Computed values

Crystal & Symmetry & Case & Functional & Remark & Result & measured \\
\hline
rhombohedral NaCrSe$_{2}$ & R3m & S dopant on a Se site (site 2 of 2), 1 in every 14 substituted & TASK & - & computed widest gap near the Fermi level 0.886 eV; computed gap between filled and empty levels 0.886 eV & - \\
rhombohedral KTlI$_{2}$ & R$\bar{3}$m & (11$\bar{2}$0) surface, t$_{film}$ = 7.4 Å & HSEsol & - & computed band gap 3.22 eV & - \\
hexagonal CuAuO$_{2}$ & P6$_{3}$/mmc & (10$\bar{1}$0) surface, t$_{film}$ = 7.7 Å & r²SCAN & - & computed band gap 0.00 eV & - \\
rhombohedral Cs$_{3}$TeO$_{3}$F$_{3}$ & R3 & Cl dopant on a F site, 1 in every 9 substituted & HSE06 & - & lattice constant a 6.757 Å; lattice constant c 17.62 Å; mean distance from the doped site to its nearest neighbour 2.690 Å; change in volume per atom 4.635 % & - \\
monoclinic AgNbO$_{3}$ & P2$_{1}$/c & - & r²SCANh & - & computed band gap 2.83 eV & AgNbO3 (phase not stated): band gap = 2.9 eV \\
tetragonal USiS & P4/nmm & vanadium dopant on a U site, 1 in every 8 substituted & LDA & - & density of states within about 0.4 eV of the Fermi level 1.581 states/eV per atom; spin polarisation near the Fermi level 40.47 %; net spin moment of the cell 10.98 μB; largest spin moment on one atom 1.568 μB & - \\
monoclinic Y$_{2}$VO$_{5}$ & C2/c & Ta dopant on an Y site (6-fold site), 1 in every 8 substituted & HSE06 & doubtful & computed widest gap near the Fermi level 2.302 eV & - \\
monoclinic Zr$_{3}$MoRu$_{2}$Si$_{3}$ & Cm & neutral Zr monovacancy (site 1 of 2), relative to the pure elements, supercell of 27 atoms & HSE06 & doubtful: it includes the strain energy of another functional's geometry & formation energy 5.39 eV & - \\
1T-SiTe2 & P-3m1 & - & MS0 & - & density of states within about 0.4 eV of the Fermi level 0.382 states/eV per atom & - \\
rhombohedral Y$_{4}$PdAg$_{2}$Ga & R$\bar{3}$m & (10$\bar{1}$0) surface, t$_{film}$ = 7.2 Å & optB88-vdW & doubtful: it includes the strain energy of another functional's geometry & surface energy 1.26 J/m2 & - \\
ScBi3O6 & P21/c & (010) surface, 6.2 Å film & LDA & - & electron affinity 3.60 eV & - \\
hexagonal Ru$_{7}$Ni$_{3}$ & P$\bar{6}$m2 & - & MACE-MPA-0 (machine-learned potential) & - & elastic constant C44 127.8 GPa; Poisson's ratio (Hill average) 0.263 & - \\
trigonal Rh$_{2}$In$_{2}$Sn & P$\bar{3}$m1 & - & PBEsol+DMFT & - & largest lasting moment of a d shell in the paramagnet 0.000 μB; largest instantaneous moment of a d shell 1.131 μB; mass enhancement of the quasiparticles 1.076 & - \\
orthorhombic SrInGaS$_{4}$ & I222 & - & r²SCAN+D3(BJ) & - & median energy of the optical transitions 6.515 eV & - \\
orthorhombic Y$_{2}$ScN$_{3}$ & Cmc2$_{1}$ & - & r²SCAN & - & computed widest gap near the Fermi level 1.309 eV; computed gap between filled and empty levels 1.309 eV & - \\
CeTeCl & - & (001) film, about 8 Å thick, with Se for the outermost Te & LDA & doubtful & work function 4.77 eV & - \\
ilmenite NiTiO$_{3}$ & R$\bar{3}$ & vanadium dopant on a Ni site, 1 in every 8 substituted & HSE06 & - & computed widest gap near the Fermi level 2.269 eV; computed gap between filled and empty levels 1.297 eV; net spin moment of the cell 17 μB; largest spin moment on one atom 2.465 μB & - \\
trigonal HgSnSe & P3m1 & (11$\bar{2}$0) surface, t$_{film}$ = 6.2 Å & r²SCAN & - & surface energy 0.18 J/m2 & - \\
monoclinic Al$_{4}$N$_{3}$P & Pm & Sb dopant on a P site, 1 in every 4 substituted & r²SCAN+D3(BJ)-ATM & - & computed widest gap near the Fermi level 0.879 eV; computed gap between filled and empty levels 0.268 eV & - \\
triclinic ordered AgGaTe$_{0.5}$Se$_{1.5}$ & P1 & - & HSE06 & doubtful: it includes the strain energy of another functional's geometry & formation energy -0.39 eV/atom & - \\
trigonal ordered WS$_{0.5}$Se$_{0.5}$Te & P3m1 & neutral Se monovacancy, simulation box of 24 atoms & GW (G₀W₀@HSE06) & - & computed widest gap near the Fermi level 0.871 eV; computed gap between filled and empty levels 0.871 eV & - \\
hexagonal Nb$_{4}$GeC$_{2}$Sb & P$\bar{6}$m2 & neutral C monovacancy, simulation box of 32 atoms & r²SCAN+SOC & - & density of states within about 0.4 eV of the Fermi level 0.428 states/eV per atom & - \\
orthorhombic Nb$_{5}$Ni & Cmmm & (100) surface, t$_{film}$ = 9.1 Å & r²SCAN & - & work function 4.35 eV & - \\
orthorhombic Fe$_{5}$As & Cmmm & (010) surface, t$_{film}$ = 17.8 Å & HSE12s & - & computed band gap 0.00 eV & - \\
rhombohedral Mo$_{2}$AlC & R3m & - & OFR2 & - & density of states within about 0.4 eV of the Fermi level 0.595 states/eV per atom & - \\
tetragonal AgTaO$_{3}$ & P4/mbm & (100) surface, t$_{film}$ = 5.5 Å & HSE06 & - & ionization energy 6.95 eV & - \\
hexagonal CoAl$_{6}$Si$_{2}$ & P$\bar{6}$2m & Ge dopant on a Si site, doped with 16.7% germanium & optB86b-vdW & - & density of states within about 0.4 eV of the Fermi level 0.256 states/eV per atom & - \\
orthorhombic ordered Zr$_{0.5}$Ti$_{0.5}$PtSi & Pmc2$_{1}$ & (010) surface, t$_{film}$ = 22.3 Å & v2-sregTM & - & density of states within about 0.2 eV of the Fermi level 0.459 states/eV per atom & - \\
orthorhombic Ba$_{2}$VN$_{3}$ & Cmcm & neutral Ba monovacancy, relative to the pure elements, supercell of 36 atoms & r²SCAN & - & formation energy 4.72 eV & - \\
orthorhombic Ta$_{6}$W$_{5}$Mo & Immm & neutral Ta monovacancy (next to 2 Mo and 6 W), simulation box of 24 atoms & r²SCAN & - & mean outward shift of the defect site's first shell of neighbours -0.060 Å; largest shift of a host atom 0.070 Å & - \\
monoclinic ordered Hf$_{0.5}$Zr$_{0.5}$STe & C2/m & 2D form, 2 ML & r²SCAN+SOC & - & work function 5.04 eV & - \\
tetragonal Ti$_{5}$Se$_{4}$ & I4/m & - & optB88-vdW & - & density of states within about 0.4 eV of the Fermi level 0.796 states/eV per atom & - \\